We ran WC on BaSrPo2 (#123) (remark: doubtful: it includes the strain energy of another functional's geometry) and found that its energy of mixing from BaPo and SrPo in the Fm-3m structure is 18.13 meV/atom.